compound & space group & system & theory & remark & emission FWHM at 0 K for electron capture in charge state 0 [eV] & full width at half maximum of the emission band at 0 K for hole capture at charge -1 [eV] \\
\hline
MgO & Fm-3m & Ag on Mg's site, net spin 1 μB at charge 0 and 0 μB at charge -1 & HISS & such values missed their lab check & 0.77 & 0.70 \\